Computed values

RhCuBe2 [No. 123] by r²SCAN → volumetric mass density 7.61 g cm⁻³, E_hull (compound itself excluded from the hull) -3 meV atom⁻¹, cohesive energy per atom 4.69 eV atom⁻¹, total DOS at the Fermi energy 0.28 per eV per atom
ScZrSb [I4/mmm] by r²SCAN → volumetric mass density 6.19 g cm⁻³, E_hull (compound itself excluded from the hull) 7 meV atom⁻¹, cohesive energy per atom 4.91 eV atom⁻¹, total DOS at the Fermi energy 1.08 per eV per atom
YCI [C2/m] by rev-vdW-DF2 → volumetric mass density 5.17 g cm⁻³, E_hull (compound itself excluded from the hull) -34 meV atom⁻¹, total DOS at the Fermi energy 0.30 per eV per atom
ScAsO3 [No. 160] by r²SCAN → volumetric mass density 3.84 g cm⁻³, E_hull (compound itself excluded from the hull) 29 meV atom⁻¹, cohesive energy per atom 5.62 eV atom⁻¹
ordered Sn0.75Ge0.25O2 [No. 71] by r²SCAN → volumetric mass density 6.75 g cm⁻³, E_hull (compound itself excluded from the hull) 34 meV atom⁻¹, cohesive energy per atom 4.81 eV atom⁻¹
Bi2In3O8 [No. 6] by r²SCAN → volumetric mass density 7.75 g cm⁻³, E_hull (compound itself excluded from the hull) 92 meV atom⁻¹, cohesive energy per atom 4.14 eV atom⁻¹
Zr2Ti3Ge4 [No. 14] by r²SCAN → volumetric mass density 6.67 g cm⁻³, E_hull (compound itself excluded from the hull) -81 meV atom⁻¹, cohesive energy per atom 5.44 eV atom⁻¹, total DOS at the Fermi energy 0.61 per eV per atom
PbGeSe2 [Pmc21] by optB86b-vdW → volumetric mass density 6.67 g cm⁻³, E_hull (compound itself excluded from the hull) 38 meV atom⁻¹
Gd3Tl5 [No. 63] by r²SCAN → volumetric mass density 11.40 g cm⁻³, E_hull (compound itself excluded from the hull) -10 meV atom⁻¹, cohesive energy per atom 3.21 eV atom⁻¹, total DOS at the Fermi energy 0.53 per eV per atom
δ′-niobium(III) nitride by r²SCAN → volumetric mass density 8.33 g cm⁻³, cohesive energy per atom 6.92 eV atom⁻¹, total DOS at the Fermi energy 0.172 per eV per atom [experiment: NbN (fcc, Fm-3m): density 8.4 g/cm³ (298 K); NbN (phase not stated): cohesive energy 7.51 eV per atom]
orthorhombic distrontium silicate by r2SCAN+rVV10 → volumetric mass density 4.63 g cm⁻³, E_hull (compound itself excluded from the hull) 5 meV atom⁻¹, cohesive energy per atom 6.22 eV atom⁻¹ [experiment: density 4.5 g/cm³ (orthorhombic, 298 K)]
Pt11ZrS24 [No. 148] by r2SCAN+rVV10 → volumetric mass density 7.14 g cm⁻³, E_hull (compound itself excluded from the hull) 27 meV atom⁻¹, cohesive energy per atom 4.59 eV atom⁻¹
Mg18Zn8FeO27 [No. 12] by r²SCAN → volumetric mass density 4.71 g cm⁻³, E_hull (compound itself excluded from the hull) 42 meV atom⁻¹, cohesive energy per atom 4.77 eV atom⁻¹
Co2Ni3 [R-3m] by r²SCAN → volumetric mass density 9.22 g cm⁻³, E_hull (compound itself excluded from the hull) 26 meV atom⁻¹, cohesive energy per atom 4.68 eV atom⁻¹, total DOS at the Fermi energy 0.97 per eV per atom [experiment: Co0.4Ni0.6 (alloy, Fm-3m): density 9 g/cm³ (film, electrodeposited)]
Ga15WSe40 [No. 1] by r2SCAN+rVV10 → volumetric mass density 5.07 g cm⁻³, E_hull (compound itself excluded from the hull) 77 meV atom⁻¹, cohesive energy per atom 3.31 eV atom⁻¹
MgBe2P2 [No. 164] by r2SCAN+rVV10 → volumetric mass density 2.44 g cm⁻³, E_hull (compound itself excluded from the hull) -89 meV atom⁻¹, cohesive energy per atom 3.92 eV atom⁻¹
Tl2Hf(BO3)2 [No. 166] by r2SCAN+rVV10 → volumetric mass density 7.69 g cm⁻³, E_hull (compound itself excluded from the hull) -8 meV atom⁻¹, cohesive energy per atom 6.22 eV atom⁻¹
Th6Mn23-type Y6Fe23 [Fm-3m] by r²SCAN → volumetric mass density 6.80 g cm⁻³, E_hull (compound itself excluded from the hull) -17 meV atom⁻¹, cohesive energy per atom 4.57 eV atom⁻¹, total DOS at the Fermi energy 0.37 per eV per atom
Ti4N [No. 12] by r²SCAN → volumetric mass density 4.71 g cm⁻³, E_hull (compound itself excluded from the hull) 14 meV atom⁻¹, cohesive energy per atom 5.55 eV atom⁻¹, total DOS at the Fermi energy 0.48 per eV per atom
AgAl3As2Te2 [No. 115] by r2SCAN+rVV10 → volumetric mass density 4.69 g cm⁻³, E_hull (compound itself excluded from the hull) 32 meV atom⁻¹, cohesive energy per atom 3.66 eV atom⁻¹
Dy3CoO6 [No. 36] by r²SCAN → volumetric mass density 8.11 g cm⁻³, E_hull (compound itself excluded from the hull) 44 meV atom⁻¹
Mg2B2O5 [P-1] by r²SCAN → volumetric mass density 2.92 g cm⁻³, E_hull (compound itself excluded from the hull) -17 meV atom⁻¹, cohesive energy per atom 6.18 eV atom⁻¹ [experiment: density 2.92 g/cm³ (triclinic)]
Ba5SrO6 [No. 12] by r2SCAN+rVV10 → volumetric mass density 5.93 g cm⁻³, E_hull (compound itself excluded from the hull) 12 meV atom⁻¹, cohesive energy per atom 5.37 eV atom⁻¹
Al3Si [Pm-3m] by r²SCAN → volumetric mass density 2.95 g cm⁻³, E_hull (compound itself excluded from the hull) 155 meV atom⁻¹, cohesive energy per atom 3.71 eV atom⁻¹, total DOS at the Fermi energy 0.36 per eV per atom
SrPbTi2O6 [Amm2] by r2SCAN+U → volumetric mass density 6.53 g cm⁻³, E_hull (compound itself excluded from the hull) 6 meV atom⁻¹
Mg5ZrPd6 [Immm] by r²SCAN → volumetric mass density 7.21 g cm⁻³, E_hull (compound itself excluded from the hull) 2 meV atom⁻¹, cohesive energy per atom 3.95 eV atom⁻¹, total DOS at the Fermi energy 0.43 per eV per atom
K3Ta(O2)4 (potassium tetraperoxotantalate(V)) [No. 121] by GGA-PBEsol → volumetric mass density 3.94 g cm⁻³, E_hull (compound itself excluded from the hull) 120 meV atom⁻¹
Ruddlesden-Popper Ca4Ti3O10 by r²SCAN → volumetric mass density 3.88 g cm⁻³, E_hull (compound itself excluded from the hull) 7 meV atom⁻¹, cohesive energy per atom 6.40 eV atom⁻¹
ordered Ba0.875Ca0.125W2O9Te [No. 8] by r²SCAN → volumetric mass density 6.58 g cm⁻³, E_hull (compound itself excluded from the hull) 6 meV atom⁻¹, cohesive energy per atom 5.81 eV atom⁻¹
RaV2O6 [No. 62] by r²SCAN → volumetric mass density 5.47 g cm⁻³, E_hull (compound itself excluded from the hull) 46 meV atom⁻¹, cohesive energy per atom 5.87 eV atom⁻¹
Sr2La2O5 [No. 64] by r2SCAN+rVV10 → volumetric mass density 6.24 g cm⁻³, E_hull (compound itself excluded from the hull) 52 meV atom⁻¹, cohesive energy per atom 6.33 eV atom⁻¹
skutterudite-type NiSb3 by r²SCAN → volumetric mass density 7.26 g cm⁻³, E_hull (compound itself excluded from the hull) 16 meV atom⁻¹, cohesive energy per atom 3.18 eV atom⁻¹, total DOS at the Fermi energy 0.62 per eV per atom